First-principles data

[r2SCAN on r2SCAN+rVV10 geometries] fluorinated monoclinic HfO2(-111), with 18.3 F per nm², C atom (bonded to O and 2 C) of intact adsorbed acetone, coverage 0.76 per nm² (remark: the surface is metastable, as it has a lower form; a bond of the surface opens): net Bader charge of the carbon atom in the ground state = 0.89 e
[rev-vdW-DF2] Ir(acac)(CO)2(ads) → Ir(acac)(CO)(ads) + CO(ads) on Ir(100), acac: acetylacetonate (remark: the barrier may be too low, as DFT didn't follow the whole path; it probably has a faster way to split): Ir-C separation at the saddle point for the dissociating bond = 2.47 angstrom, imaginary frequency of the transition state (magnitude, rigid slab) = 89 cm⁻¹, net QTAIM charge on the adsorbate in the transition state = -0.17 e, ZPVE correction to the forward barrier height = 0.02 eV
[r2SCAN molecular dynamics] bare α-quartz SiO2(0001), closed by siloxane bridges, one impact of a neutral 50 eV Ar atom, incident along the normal, on a line that passes 1.66 Å from O at the top and 1.59 Å from O 0.2 Å below the top, slab at 0 K, at the moment of the greatest force on the projectile (remark: one trajectory, not a mean): net force on the projectile = 26.9 eV/Å, nearest-neighbour projectile–O separation d_NN = 1.64 angstrom, projectile position along the inward surface normal, with the highest host atom as zero = 2.87 angstrom
[rev-vdW-DF2] cyclo[CH(SiI3)CHCHCHCH]* → (Cp)* + SiI3* on the Si/Ti-terminated C54-TiSi2(131) surface (axes a < b < c) (remark: not checked against measurements): surface reaction energy ΔE, each adsorbate in its own cell = -2.49 eV
[HSE06 on r2SCAN geometries] a-Ga-Zn-O (cation ratio Ga:Zn = 2:1), H atom (neighbours Ga at 1.65 Å (which has 3 O), Ga at 1.79 Å (2 O); nearest O at 2.54 and 2.60 Å) at an O vacancy holding one H (charge -1; as H on metal; the missing O was bonded to 2 Ga and 1 Zn; nearest metals Ga at 1.4 Å, Zn at 1.8 Å, Ga at 2.2 Å, Ga at 3.1 Å and Ga at 3.2 Å) (remark: such values missed their lab check, which had only other elements; a learned potential made the glass; metals trap two of the electrons): NQCC C_Q for ²H = 0.061 MHz, EFG tensor asymmetry = 0.53
[hybrid DFT (HSE06)] 4H-silicon carbide, defect pair of vanadium substituting for Si and a F interstitial, most stable configuration of each charge state (remark: not checked against measurements): formation energy change ΔE_form of the defect in charge state 0 for a -1.5% hydrostatic change in cell volume = 227 meV, formation energy change ΔE_form of the defect in charge state 0 for a +1.5% hydrostatic change in cell volume = -219 meV, E_form(ε_biax = -2%) − E_form(ε_biax = 0), (001) plane, q = 0 = 551 meV, E_form(ε_biax = +2%) − E_form(ε_biax = 0), (001) plane, q = 0 = -566 meV, formation enthalpy change of the defect in charge state 0 with uniaxial loading along [100] to -1% strain, preferred orientation = 98 meV, formation enthalpy change of the defect in charge state 0 with uniaxial loading along [100] to +1% strain, preferred orientation = -118 meV
[PBEsol ΔSCF on r2SCAN+rVV10 geometries] bare diamond(100), with symmetric dimers (2×1), Si atom (in SiH3; bonded to 3 H, and to C of the surface) of reacted SiH4 (split into SiH3 (on C) and H (on C)), coverage 0.99 × 10¹⁴ cm⁻² (remark: not checked against measurements; other products may be lower): Si 2p3/2 BE shift from Si with 4 bonded H neighbors in SiH4 vapor = -1.20 eV
[RPBE on r2SCAN+rVV10 geometries] one Y atom on free-standing monolayer 1T-PtS2 with two S vacancies, one in each face and as close as they can be (remark: the same calculation in r2SCAN+rVV10 missed its lab check; the empty opening is metastable; a lower state that displaces an atom of the sheet isn't counted): E_b at the lowest-energy site, relative to the free atom (positive = bound) = 6.40 eV, energy at the most stable site relative to an adatom on the pristine sheet = -2.63 eV
[HSE06-D3(BJ) on r2SCAN+rVV10 geometries] 6-layer stack of BN in Ab Ca Ab Bc Ab Bc stacking, stacking listed bottom to top, anions in uppercase (remark: not checked against measurements): ΔV (top vacuum − bottom vacuum) = 118.9 mV, 2D sheet polarization normal to the plane (positive toward the top) = 1.053 pC/m
[hybrid DFT (HSE06)] N on O's site near the interface of amorphous HfO2 on amorphous InGaZn4O7, 6.7 Å into the amorphous InGaZn4O7 from interface 1 (remark: one site in one model; the glass itself may hold the carrier; includes a wider rearrangement of the stack; an unsure charge correction; its depth differs with its charge; this method missed its lab check): ε(+5/-1) − E_VBM, a-InGaZn4O7 = 1.89 eV
[HSE06 ΔSCF on r2SCAN geometries] a-In–Ga–Zn–O with cation ratio In:Ga:Zn = 3:1:2, In atom (with a share of the trapped electrons; neighbours O at 2.17, 2.18, 2.19 and 2.20 Å; H at 2.41 Å; nearest metal Ga at 2.71 Å; 2.07 Å from the defect) at an O vacancy with one H 2.3 Å away (charge -1; as H on metal; the missing O was bonded to 3 In and 1 Ga; the metals nearest to the vacant site are Ga at 1.8 Å, In at 2.1 Å, In at 2.3 Å, In at 2.7 Å and Zn at 3.0 Å) (remark: not checked against measurements; a learned potential made the glass; the structure isn't a minimum in HSE06; it may ionize in a larger cell; metals trap two of the electrons, and in HSE06 such forms are almost never as stable as charge +1; without the cell's charged background, about 0.2 eV higher per unit of positive charge): core-electron binding energy shift ΔCEBE of In 3d from the In mean in the defect-free film = -1.09 eV
[HSE06 on r2SCAN geometries] a-In-Ga-O (cation ratio In:Ga = 1:1), O atom (bonded to 1 In and 2 Ga; 2.50 Å from the defect) at an O vacancy holding one H (charge -1; as H on metal; the missing O was bonded to 2 In and 1 Ga; nearest metals Ga at 1.5 Å, In at 1.8 Å, In at 2.3 Å, Ga at 3.0 Å and Ga at 3.3 Å) (remark: such values missed their lab check; a learned potential made the glass; it may ionize in a larger cell; metals trap two of the electrons, and in HSE06 such forms are almost never as stable as charge +1): C_Q(¹⁷O) = 5.52 MHz
[LAK on r2SCAN geometries] a-In–Ga–Zn–O with cation ratio In:Ga:Zn = 3:2:1, O atom (bonded to 2 In and 1 Ga; 3.19 Å from the defect) at an O vacancy (charge +2; the missing O was bonded to 1 Ga and 3 Zn; nearest metals Zn at 2.4 Å, Zn at 2.5 Å, Zn at 2.6 Å, Ga at 2.7 Å and In at 3.1 Å) (remark: such values missed their lab check; a learned potential made the glass): C_Q(¹⁷O) = 4.94 MHz
[PBEsol on HSE06 geometries] zincite (zinc oxide), defect pair of Ag substituting for Zn and N substituting for O (Ag_Zn–N_O), charge 0, spin 1, about C1 symmetry, nucleus: Zn with 3 O at 1.95 to 1.98 Å and 1 N at 1.98 Å, 1.98 Å from the atom with the most spin (remark: the ground state is unsure; the sign means little, as η is near 1): ⁶⁷Zn quadrupolar coupling constant C_Q = 5.42 MHz
[RPBE] a single Pd adatom on Ru(10-10) (remark: the same calculation in r2SCAN+rVV10 missed its lab check on metal adatoms; the program warned about an electronic state; the slab's magnetism may be an artefact): adsorption energy relative to the free atom (negative = bound) = -3.536 eV
[PBEsol on HSE06 geometries] monoclinic zirconium dioxide, defect pair of Nb substituting for Zr and a H interstitial (Nb_Zr–H_i), charge +1, spin 1/2, about C1 symmetry, nucleus: Zr with 7 O at 2.05 to 2.26 Å, 3.41 Å from the atom with the most spin (remark: hardly checked against measurements for such a metal; the isotropic part is numerically unsure by about 3 MHz; the isotropic part lacks core polarization): a_iso(⁹¹Zr) = -11.8 MHz
[r2SCAN+rVV10] adsorbate-free Rh(111), band of the rock of CH3 bonded to C (mixed with the twist of CH2 bonded to C and two Rh; scissor of CH2 bonded to C and two Rh; the highest in wavenumber of 3 such; one mode per cell) at the reacting site before the step Et* + H* → C2H6 (earlier: C2H6 dissociates at a bond to H), slab model with a cell area of 1.0 nm² (remark: such values missed their lab check in r2SCAN+rVV10): vibrational frequency in the harmonic approximation = 1141 cm⁻¹, harmonic wavenumber ν̃ of the deuterated analogue (D instead of H) = 912 cm⁻¹
[hybrid DFT (HSE06)] PbZrO3 (Pbam), Ce on Zr's site (remark: this charge state isn't settled): nearest-neighbour Ce–O distance, charge state -3 = 2.27 angstrom, off-center displacement of Ce (charge state -3) = 0.18 angstrom
[harmonic transition-state theory on RPBE//rev-vdW-DF2] reaction MoO(EtCp)* → Mo(EtCp)* + O* on Mo(110) (remark: an adsorbate's ring lies on the surface, and has nearly left its metal): log10 of the reverse rate constant in s⁻¹ at 300 °C, per site at unit coverages = 11.4
[PBEsol on HSE06 geometries] layer of SiO2 on top of Si3N4, Si dangling bond (backed by three N) with P in place of the Si (charge 0; 2.1 Å into the amorphous Si3N4 from the interface; nearest its centre are P at 0.0 Å, N at 1.7 Å and N at 1.7 Å) in a stack (remark: atoms' shifts narrowly missed their lab check; one small model of the interface): initial-state N 1s BE shift due to the defect for the atom with the lower of 2 distinct values 1.7 Å from its center = 0.36 eV, defect-induced N 1s core-level binding energy shift (initial-state approximation, single atom at 1.7 Å from the defect centre, higher-valued of 2 groups there) = 0.43 eV, initial-state N 1s XPS shift produced by the defect at a single atomic site 1.8 Å from its center = 0.19 eV, initial-state Si 2p XPS shift produced by the defect at a single atomic site 2.8 Å from its center = 0.00 eV, initial-state Si 2p XPS shift produced by the defect at a single atomic site 3.0 Å from its center = 0.00 eV, initial-state Si 2p BE shift due to the defect for the atom with the lower of 2 distinct values 3.1 Å from its center = 0.01 eV
[B3LYP-D4/C-PCM with no outer waters] aqueous [Ce(CH3O3S)(H2O)8]²⁺, tricapped trigonal prismatic, doublet, ligand bound by 1 sulfuryl O; ligand, in any protonation state: methanesulfonate: Ce–sulfuryl O bond length = 2.572 angstrom, shortest Ce–O(water) distance = 2.587 angstrom, longest Ce–OH2 bond length = 2.617 angstrom
[PBEsol on r2SCAN geometries] ScAl (Pm-3m), vacancy-assisted Pt migration, substituting for Sc, as a complex with a vacant Sc site (remark: the same calculation in r2SCAN missed its lab check; the whole cell distorts, so it may depend on the cell's size; may not be converged with the cell's size; an upper bound): activation energy of diffusion at a fixed vacancy concentration = 1.00 eV
[harmonic transition-state theory on r2SCAN+rVV10//rev-vdW-DF2] surface reaction SiH2I2(a) → SiHI2(a) + H(a) on the Si termination of Mo3Si(110) in the presence of 8.9 preadsorbed Si atoms per nm², periodic surface cell of 1.35 square nanometres (remark: the same calculation in rev-vdW-DF2 missed its lab check on clean surfaces' barriers; an adsorbed state may be short-lived; DFT didn't follow the whole path): log10 of the reverse rate constant in s⁻¹ at 300 °C, per site at unit coverages = 2.2
[r2SCAN+rVV10//rev-vdW-DF2] dissociation of adsorbed SiBrN(CH3)2 into adsorbed SiN(CH3)2 and adsorbed Br on the Si-terminated (021) surface of ZrSi2 (c < a < b setting) (remark: the same calculation in rev-vdW-DF2 missed its lab check; the barrier may be too low, as DFT didn't follow the whole path): E_TS − E_IS, with the adsorbed reactant as initial state = 0.22 eV